First-principles data

| Compound | System | Method | Remark | Result |
|---|---|---|---|---|
| adsorbate-free β-Si3N4(0001) | C atom (in C6H14NSi; bonded to H, N and 2 C; one of 2 alike) of reacted SiH3(NiPr2) (split into C6H14NSi (on N and Si), H (on Si) and 2 × H (on N)), adsorbate coverage of 0.67 per nm² | r2SCAN+rVV10 | the surface is metastable, as it has a lower form; other products may be lower | bonded C–H distance 1.09 Å; bonded C–N distance 1.47 Å; minimum bond distance r_min(C–C) 1.53 Å; max. C-C bond distance 1.54 Å; height above the topmost non-hydrogen atom of the adsorbate-free surface 2.3 Å |
| dried amorphous SiO2, with strained, exposed Si and 1.4 free OH per nm² | C atom (bonded to 3 H and O; C-O 1.44 Å; one of 2 alike) of intact adsorbed SiPh(OMe)3, coverage 0.69 per nm² | r2SCAN+rVV10 | one small patch, and a learned potential made the glass; the surface is metastable, as it has a lower form; at best metastable, as a reacted form is lower | bonded C–H distance 1.09 Å; height above the topmost non-hydrogen atom of the adsorbate-free surface -0.6 Å |
| amorphous Al2O3 with 7.2 OH per nm² | C atom (bonded to 3 H and C; 2.3 Å above the adsorbate-free surface's top heavy atom) of intact adsorbed Hf(NEtMe)4, coverage 0.45 per nm² | r2SCAN+rVV10 | one small patch, and a learned potential made the glass; the surface is metastable, as it has a lower form; at best metastable, as a reacted form is lower | bonded C–H distance 1.09 Å; C-C bond distance 1.53 Å |
| bare Mo(110) slab | C atom (bonded to H and 2 C, and to 2 Mo of the surface; one of 2 alike) of intact adsorbed CpH, adsorbate coverage of 0.89 per nm² | r2SCAN+rVV10 | - | bonded C–H distance 1.11 Å; minimum bond distance r_min(C–C) 1.46 Å; max. C-C bond distance 1.52 Å; shortest C–Mo_surf bond distance 2.35 Å; longest adsorbate–surface C–Mo bond 2.42 Å; height above the topmost non-hydrogen atom of the adsorbate-free surface 2.1 Å |
| hydroxylated (111) surface of bixbyite-type In2O3 with a bridging OH coverage of 3.4 nm⁻² | C atom (in C2H6GaO; bonded to 3 H and C) of the adsorbed product of the step O-GaEt2* + H2O → O-GaEt(OH)* + C2H6 (earlier: GaEt3 binds at O-H and loses Et as C2H6), adsorbate coverage of 0.56 per nm² | r2SCAN+rVV10 | the product may have lower forms | bonded C–H distance 1.09 Å; C-C bond distance 1.53 Å; height above the topmost non-hydrogen atom of the adsorbate-free surface 2.7 Å |
| bare Al(111) slab | C atom (bonded to 3 H and C; one of 4 alike) of intact adsorbed Hf(NEtMe)4, adsorbate coverage of 0.69 per nm² | r2SCAN+rVV10 | - | bonded C–H distance 1.09 Å; C-C bond distance 1.52 Å; height above the topmost non-hydrogen atom of the adsorbate-free surface 4.2 Å |
| pristine GaAs (110) facet | C atom (in C6H14N; bonded to 3 H and C; one of 4 alike) of the adsorbed product of the step SiH3(NiPr2) → SiH3* + NiPr2*, adsorbate coverage of 0.74 per nm² | r2SCAN+rVV10 | the product may have lower forms | bonded C–H distance 1.09 Å; C-C bond distance 1.53 Å; height above the topmost non-hydrogen atom of the adsorbate-free surface 3.3 Å |
| bare W(110) slab | C atom (in C2H6Ga; bonded to 3 H and Ga) of the adsorbed product of the step GaMe3 → GaMe2* + Me*, adsorbate coverage of 0.88 per nm² | r2SCAN+rVV10 | the product may have lower forms | bonded C–H distance 1.09 Å; bonded C–Ga distance 1.97 Å; height above the topmost non-hydrogen atom of the adsorbate-free surface 3.7 Å |